Na2Mg2CO (R3m) by PBEsol → cell parameter a 3.803 Å, lattice parameter c 22.08 Å, volumetric mass density 2.208 g cm⁻³, mean distance to the closest neighbouring atom 2.329 Å
Rb2Ag2Ti2PN3 (Fmm2, #42) by PBEsol → reciprocal of the direction-averaged inverse hole effective mass 0.986 m_0
ScBiSb2Te6, 2D form, under an in-plane biaxial strain of +1% by HSE06 → calculated minimum direct energy gap 1.695 eV
YNbCoPd (Amm2, #38), P = 6 GPa by PET-MAD-S 1.6 (machine-learned potential) → average volume per atom 17.1 Å^3/atom